When a Pd interstitial defect (Pd(i)) in hexagonal GeO2 is calculated with DD-RSH-CAM (remark: a lower state may be missing; less sure for a partly filled d or f shell; the host's gap may be too wide; this method missed its lab check), the transition level above valence band (+3/+2) is 1.52 eV, the transition level below conduction band (+3/+2) is 6.86 eV, the transition level above valence band (+2/+1) is 3.10 eV, the transition level below conduction band (+2/+1) is 5.28 eV, the transition level above valence band (-1/-2) is 8.06 eV and the transition level below conduction band (-1/-2) is 0.32 eV.
When a F–Si defect pair (F(i)–Si(C)) in 4H-SiC (on the hexagonal site of C, net spin 1 μB at charge 0 and 0 μB at charge -1) is calculated with DD-r²SCAN (remark: one charge is never the lowest (negative U)), the transition level above valence band (0/-1) is 1.33 eV and the transition level below conduction band (0/-1) is 2.18 eV.
When an O self-interstitial (O(i)) in baddeleyite (ZrO2) (net spin 1 μB at charge -1 and 0 μB at charge -2) is calculated with HSE06 (remark: one charge is never the lowest (negative U)), the transition level above valence band (-1/-2) is 2.07 eV and the transition level below conduction band (-1/-2) is 3.22 eV.
When Fe on the Dy site in Dy2O3 (Ia-3, no. 206) (8a site, CN = 6 (O), d_avg = 2.28 Å) is calculated with r²SCAN with HSE06 band edges (remark: less sure for a partly filled d or f shell; a charge may not be stable; the host's gap may be too narrow; this method missed its lab check), the transition level above valence band (-1/-2) is 5.30 eV and the transition level below conduction band (-1/-2) is 0.16 eV.
When Ga on the Sn site with a neighbouring S vacancy in a free-standing 1T-SnS2 monolayer is calculated with dielectric-dependent range-separated hybrid r²SCAN (remark: such values missed their lab check), the transition level above valence band (+1/0) is 2.32 eV, the transition level below conduction band (+1/0) is 1.26 eV, the transition level relative to the vacuum level (+1/0) is -5.71 eV, the transition level above valence band (0/-1) is 2.69 eV, the transition level below conduction band (0/-1) is 0.90 eV and the transition level relative to the vacuum level (0/-1) is -5.34 eV.
When a Ti interstitial defect (Ti(i)) in Zn4SeS3 (P-43m) (an ordered alloy) is calculated with r²SCAN with HSE06 band edges (remark: a lower state may be missing; less sure for a partly filled d or f shell; the host's gap may be too narrow), the transition level above valence band (+2/+1) is 1.71 eV and the transition level below conduction band (+2/+1) is 1.32 eV.
We ran PBEsol on r²SCAN geometries on one Co atom inserted into a silicon-rich a-SiN:H network containing 13% hydrogen (mean over cells' lowest sites) (remark: not checked against measurements; the glass is a bond-switching model; charge or spin leaves the guest in some cells; this method may prefer other sites; an electronic state is unsure; inside a band) and found that its transition level above valence band (+3/+2) is -0.64 eV.
We ran r²SCAN with HSE06 band edges on B-site K (KB) in c-BAs (remark: not converged with the cell's size) and found that its transition level above valence band (0/-1) is 0.97 eV, its transition level below conduction band (0/-1) is 0.85 eV, its transition level above valence band (-1/-2) is 1.51 eV and its transition level below conduction band (-1/-2) is 0.32 eV.
We ran DD-RSH-CAM on Zr-site Ca (CaZr) in HfZrO4 (P-1) (an ordered alloy) and found that its transition level above valence band (+2/+1) is 0.97 eV, its transition level below conduction band (+2/+1) is 5.56 eV, its transition level above valence band (+1/0) is 1.60 eV, its transition level below conduction band (+1/0) is 4.93 eV, its transition level above valence band (0/-2) is 1.96 eV and its transition level below conduction band (0/-2) is 4.57 eV.
We ran r2SCAN on S on O's site next to interstitial H in α-quartz SiO2 (P3221) (net spin 1 μB at charge +2 and 0 μB at charge +1, in a metastable form at charge +1) (remark: the same atoms are lower as another defect; the pair isn't bound at some charges; one charge would lose its carrier to a band; this method missed its lab check) and found that its transition level above valence band (+2/+1) is -0.48 eV and its transition level below conduction band (+2/+1) is 7.09 eV.
We ran r²SCAN+rVV10 with HSE06 band edges on Mo-site K (KMo) in 3R-MoS2 (R3m) and found that its transition level above valence band (-1/-2) is 0.83 eV and its transition level below conduction band (-1/-2) is 0.60 eV.
When Ir on Si's site in Si2CN4 (Aea2) is calculated with DD-RSH-CAM (remark: spin-orbit coupling matters here, and is left out; less sure for a partly filled d or f shell), the transition level above valence band (+1/0) is 2.02 eV, the transition level below conduction band (+1/0) is 5.44 eV, the transition level above valence band (0/-1) is 3.35 eV, the transition level below conduction band (0/-1) is 4.10 eV, the transition level above valence band (-1/-2) is 5.05 eV and the transition level below conduction band (-1/-2) is 2.41 eV.
We ran DD-RSH-CAM on Zn-site Na (NaZn) in zincite (ZnO) (remark: not converged with the cell's size; the host's gap may be too wide; this method missed its lab check) and found that its transition level above valence band (+1/0) is 0.90 eV and its transition level below conduction band (+1/0) is 3.04 eV.
We ran r²SCAN+rVV10 on r²SCAN geometries on an interstitial Ag solute atom in hydrogen-containing amorphous silicon nitride (SiN:H, 20% H) (mean over cells' lowest sites) (remark: not checked against measurements; the glass is a bond-switching model; the guest binds to a flaw of the glass in some cells) and found that its transition level above valence band (+1/-1) is 2.22 eV.
We ran HISS on Zr on Ga's site next to a vacancy of O in β-Ga2O3 (C2/m) (on the Ga site with 6 O neighbours at a mean 2.00 Å and the O site with 4 Ga neighbours at a mean 2.01 Å, net spin 1 μB at charge +2 and 0 μB at charge +1, in a metastable form at charge +2 and +1) (remark: one charge is never the lowest (negative U); the pair isn't bound at some charges; this method missed its lab check) and found that its transition level above valence band (+2/+1) is 3.02 eV and its transition level below conduction band (+2/+1) is 2.37 eV.
We ran r²SCAN with HSE06 band edges on Se on O's site in rhombohedral YOF (R-3m) (remark: an unsure finite-size correction; the host's gap may be too narrow) and found that its transition level above valence band (+6/+4) is 1.46 eV, its transition level below conduction band (+6/+4) is 5.18 eV, its transition level above valence band (+4/+2) is 1.65 eV and its transition level below conduction band (+4/+2) is 4.99 eV.
When an O interstitial defect (O(i)) in wurtzite AlN (P6_3mc) (net spin 1 μB at charge -1 and 0 μB at charge -2, in a metastable form at charge -1) is calculated with HISS (remark: one charge is never the lowest (negative U); this method missed its lab check), the transition level above valence band (-1/-2) is 2.77 eV and the transition level below conduction band (-1/-2) is 3.85 eV.
We ran r²SCAN+rVV10 with HSE06 band edges on Ag on Sb's site in stibnite Sb2S3 (Pnma) (on the 4c site with 6 S neighbours at a mean 2.84 Å) (remark: less sure for a partly filled d or f shell; a charge may not be stable) and found that its transition level above valence band (0/-1) is 0.44 eV, its transition level below conduction band (0/-1) is 1.39 eV, its transition level above valence band (-1/-2) is 0.60 eV and its transition level below conduction band (-1/-2) is 1.22 eV.
We ran DD-RSH-CAM on Al-site Be (BeAl) in Al8SbAs7 (F-43m) (an ordered alloy, on the 16e site with 3 As + 1 Sb neighbours at a mean 2.49 Å) (remark: may be too deep; this method missed its lab check) and found that its transition level above valence band (0/-1) is 0.34 eV and its transition level below conduction band (0/-1) is 1.45 eV.
We ran r2SCAN on a vacancy of Mg in MgO (Fm-3m) (net spin 4 μB at charge +2 and 3 μB at charge +1) (remark: the spin is unsure; one charge would lose its carrier to a band; depends on the cell's size; this method missed its lab check) and found that its transition level above valence band (+2/+1) is -0.37 eV and its transition level below conduction band (+2/+1) is 6.06 eV.
When a single Co interstitial in bond-switching amorphous SiO2 of ordinary density (mean over cells' lowest sites) is calculated with r2SCAN (remark: not checked against measurements; the glass is a bond-switching model), the transition level above valence band (+2/+1) is 1.83 eV, the transition level above valence band (+1/0) is 4.07 eV and the transition level above valence band (0/-1) is 4.78 eV.
We ran HSE06 on a Mn interstitial defect (Mn(i)) in HfO2 (Pca2_1) (remark: a lower state may be missing; less sure for a partly filled d or f shell; the host's gap may be too narrow; this method missed its lab check) and found that its transition level above valence band (+4/+3) is 1.66 eV, its transition level below conduction band (+4/+3) is 4.43 eV, its transition level above valence band (+3/+2) is 2.44 eV, its transition level below conduction band (+3/+2) is 3.66 eV, its transition level above valence band (+2/+1) is 3.77 eV and its transition level below conduction band (+2/+1) is 2.32 eV.
When Ga-site Bi (BiGa) in zincblende GaSb is calculated with DD-RSH-CAM (remark: an unsure finite-size correction; spin-orbit coupling matters here, and is left out), the transition level above valence band (+1/0) is 0.42 eV and the transition level below conduction band (+1/0) is 0.60 eV.
We ran HISS on In-site Ru (RuIn) in bixbyite In2O3 (on the In site with 6 O neighbours at a mean 2.18 Å, net spin 3 μB at charge +2 and 2 μB at charge +1) (remark: this method missed its lab check) and found that its transition level above valence band (+2/+1) is 1.53 eV and its transition level below conduction band (+2/+1) is 2.02 eV.
When S-site H (HS) in galena (PbS) (Fm-3m) is calculated with HSE06 + a hydrogenic model with r²SCAN's band mass (remark: spin-orbit coupling matters here, and is left out; this method missed its lab check), the transition level above valence band (+1/0) is 0.80 eV and the transition level below conduction band (+1/0) is 0.00 eV.
We ran r²SCAN+rVV10 on Zr_Pt in free-standing monolayer 1T-PtSe2 (remark: such values missed their lab check) and found that its transition level above valence band (+1/0) is -0.15 eV, its transition level below conduction band (+1/0) is 1.72 eV, its transition level relative to the vacuum level (+1/0) is -6.10 eV, its transition level above valence band (0/-1) is 1.84 eV, its transition level below conduction band (0/-1) is -0.26 eV and its transition level relative to the vacuum level (0/-1) is -4.11 eV.
When a Mg–Hf defect pair (MgSi–HfSi) in β-Si3N4 (in its lowest form at each charge) is calculated with HSE06 (remark: not checked against measurements), the transition level above valence band (-1/-2) is 1.56 eV, the pressure coefficient of the transition level's height above the valence band (-1/-2) is 8 meV/GPa and the pressure coefficient of the transition level's depth below the conduction band (-1/-2) is 6 meV/GPa.
We ran HSE06 on Ge-site Mo (MoGe) in Ge4SeS3 (P-1) (an ordered alloy, on the 2i site with 3 S neighbours at a mean 2.44 Å) (remark: less sure for a partly filled d or f shell) and found that its transition level above valence band (+1/0) is 0.78 eV and its transition level below conduction band (+1/0) is 0.86 eV.
When Mg-site Ir (IrMg) in MgAl2O4 spinel (Fd-3m) is calculated with r²SCAN with HSE06 band edges (remark: spin-orbit coupling matters here, and is left out; less sure for a partly filled d or f shell; the host's gap may be too narrow), the transition level above valence band (+2/+1) is 2.20 eV, the transition level below conduction band (+2/+1) is 4.98 eV, the transition level above valence band (+1/0) is 3.13 eV, the transition level below conduction band (+1/0) is 4.05 eV, the transition level above valence band (0/-2) is 5.65 eV and the transition level below conduction band (0/-2) is 1.53 eV.
When Y on Al's site next to a vacancy of O in alpha-Al2O3 (R-3c) (net spin 1 μB at charge +1 and 0 μB at charge 0) is calculated with HSE06, the transition level above valence band (+1/0) is 4.30 eV and the transition level below conduction band (+1/0) is 3.81 eV.
When oxygen interstitial defect in amorphous In-Ga-Zn oxide of metal composition In:Ga:Zn = 2:1:2 (at a site where it rests at charge 0 as a peroxide ion, with O bonded to Ga at 1.97 Å, In at 2.24 Å, and O bonded to Zn at 1.98 Å, Zn at 2.00 Å, Zn at 2.43 Å) is calculated with HSE06 (remark: a learned potential made the glass; not checked against measurements, and a related check on crystals missed; one site in one model; a lower form exists; includes a lasting rearrangement of the glass), the transition level above valence band (0/-2) is 1.41 eV.
We ran DD-RSH-CAM on a Pt interstitial defect (Pt(i)) in rhombohedral Bi2Se3 (remark: a lower state may be missing; spin-orbit coupling matters here, and is left out; less sure for a partly filled d or f shell; this method missed its lab check) and found that its transition level above valence band (+2/0) is 0.35 eV and its transition level below conduction band (+2/0) is 0.40 eV.